Crystal & Symmetry & Functional & Result \\
\hline
AmI6Rb & No. 2 & HSE06 & theoretical smallest direct band-gap energy E_g,dir 1.15 eV \\
Sc4NiPt5 & C2/m & r2SCAN & ρλ along the worst axis 20.7 ×10⁻¹⁶ Ω m² \\